1. Ta2PdSb3 in P-4m2: DFT-HSE06 DOS near EF (about ±0.2 eV) 0.521 states/eV per atom, Voigt–Reuss–Hill shear modulus 60.68 GPa, polycrystalline Young's modulus (Hill) 160.0 GPa, C11 188.6 GPa, C12 130.3 GPa, C13 110.3 GPa
2. Ru2Pt3 in R-3m: PET-OMat-S (machine-learned potential) E_f -0.01 eV atom⁻¹
3. ordered Al0.5In0.5O in I4mm, no. 107, -2% uniaxial strain along [110]: DFT-r2SCAN (remark: without LO-TO splitting) highest-frequency Γ mode without LO–TO splitting 681 cm⁻¹
4. lanthanum copper oxytelluride in P4/nmm, no. 129: DFT (LDA) calculated band gap 1.43 eV; vs measured: band gap = 2.4 eV (indirect)
5. Ag2Al3Co in P4/mmm, no. 123, on the lattice of Ir2CoAl3: MS0 DOS near EF (about ±0.2 eV) 0.416 states/eV per atom
6. ordered Cd0.4Zn0.6O in Cm, no. 8, +2.4% uniaxial strain along [100]: PET-MAD-S 1.6 (machine-learned potential) E(ε) − E(0) 2.929 meV atom⁻¹, uniaxial normal stress (compression negative) 2.890 GPa
7. O3PtSr in Imma, no. 74: DFT-HSE06 maximum distance from Pt to its first-shell neighbors 2.029 Å
8. GaI4NaRb2 in P2/m, no. 10, at 1 GPa: DFT-r2SCAN (remark: without LO-TO splitting) highest-frequency Γ mode without LO–TO splitting 135 cm⁻¹
9. CsNdO2 in R-3m, no. 166, at 4 GPa: DFT-HSE06 largest local magnetic moment (spin contribution) 2.902 Bohr magnetons
10. As4B3Ga in P3m1, no. 156: DFT-PBEsol DOS near EF (about ±0.2 eV) 0.113 states/eV per atom
11. AlKS2 in I-4m2, no. 119: DFT-r2SCAN E_f -1.46 eV atom⁻¹
12. ordered Zr0.5Hf0.5S1.5Te0.5 in P3m1, no. 156: rVV10 frequency of the lowest Γ-point optical mode (negative values denote imaginary frequencies) 17.98 cm⁻¹
13. In3Al2AsSb4 in R3m, -2% biaxial strain in the (10-10) plane: DFT-PBEsol calculated band gap 0.00 eV
14. Al3As2P in P63mc, no. 186: AK13 mean electronic dielectric constant ε∞ 7.024, directionally averaged long-wavelength refractive index 2.650
15. Al2GeS in I-42d: SG4 volume 21.6 Å^3/atom
16. Ga5NSb4 in Cm, no. 8: DFT-PBEsol volume 24.1 Å^3/atom
17. Cl3Li2Tl in Immm, no. 71: BEEF-vdW effective mass of electrons 0.61 mₑ
18. Bi4S4I3Cl in Cm: PET-OMat-S+D3(BJ) (machine-learned potential) E_f -0.65 eV atom⁻¹
19. ScPdCu in I4mm: WC DOS near EF (about ±0.2 eV) 0.616 states/eV per atom, avg. Fermi velocity vF 3.998 10⁵ m/s
20. AgGa3Sc2 in Pmm2, no. 25, at 4 GPa: PET-OMat-S (machine-learned potential) (remark: without LO-TO splitting) highest-frequency Γ mode without LO–TO splitting 256 cm⁻¹
21. Ag3Ba2P in Pmm2, no. 25: DFT-HSE06 calculated band gap 0.00 eV
22. cubic dititanium carbide: DFT-r2SCAN mass density 4.457 g/cm^3, mean NN distance 2.105 Å, a 8.628 Å, average of the 3 shortest interatomic distances from the Ti site 2.105 Å; vs measured: a = 8.6 Å (ordered carbon vacancies, 33 at.% C)
23. Au3Hf in I4/mmm, no. 139: HISS volume 18.0 Å^3/atom
24. NiRu3Cu8 in P-3m1, on the lattice of Co3NiCu8: PET-OMat-S (machine-learned potential) frequency of the lowest Γ-point optical mode (negative values denote imaginary frequencies) 103.8 cm⁻¹